Simulation summary

With r2SCAN+rVV10, we obtain for a tetragonal KNbO3(001) thin film (space group P4mm) with silver (001) top and bottom electrodes shorted together (16 cation planes thick, ending in NbO2 below and KO above, fcc Ag strained to fit the film, abrupt single-domain model, polarized toward the top interface, reached by spontaneous reversal from the opposite polarity, at the interface that the polarization points away from) (remark: not checked against measurements) a N_contacts/A for O(film)–Ag(electrode) of 12.7 per nm², a minimum distance between O in the film and Ag in the electrode of 2.45 angstrom, an average O–Ag contact length (O in the film, Ag in the electrode) of 2.46 angstrom, a N_contacts/A for Nb(film)–Ag(electrode) of 25.4 per nm², a minimum distance between Nb in the film and Ag in the electrode of 3.36 angstrom and an average Nb–Ag contact length (Nb in the film, Ag in the electrode) of 3.36 angstrom.